Computed values

* BaAl2TiO6 [#123], cell parameters taken from BaAl2HfO6: PBEsol mean nearest-neighbor separation 1.989 angstrom, average distance from the Ti site to its 12 nearest neighbors 2.501 angstrom